Calculated properties

Compound & Symmetry & System & Method & Electron affinity χ [eV] \\
\hline
LiNH2O3 & P2_1/c & two-dimensional structure, 2L & HSE06@PBE & 2.49 \\